DFT results

compound	symmetry	system	theory	remark	result
NbCu2Pt	P4/mmm, no. 123	with the lattice vectors of NbRu2Pt	DFT-PBEsol	-	ab-plane ρ × λ 6.002 10⁻¹⁶ Ω m²; c-axis resistivity–mean free path product 9.681 10⁻¹⁶ Ω m²
CdZn2S3	R3m, no. 160	-	DFT-r2SCAN	-	calculated energy gap 2.02 eV
SrPt2Zn3	P6/mmm	-	rev-vdW-DF2	doubtful: it includes the strain energy of another functional's geometry	ΔE_f -0.60 eV per atom
Pd7PtIn4	P-1, no. 2	-	vdW-DF-cx	-	N(E) within ~0.4 eV of E_F 0.343 states/eV per atom